DFT results

PBE0-D3(BJ)/SMD//B3LYP-D4 gives the bond-cleaving attack of HF, accompanied by HCl, on the Si–N bond of the Si3N4 cluster model Si(NHSiH₃)₂(OH)-NHSiH₃ in water (associative mechanism, 3 additional explicit waters, preformed etchant complex at 1 mol/L) (remark: this method missed its lab check) a ΔG(separated reactants → adduct Int2) at 25 °C of -9.7 kJ mol⁻¹ and a Gibbs free energy of the third intermediate (adduct) relative to the separated reactants at 25 °C of -28.6 kJ mol⁻¹.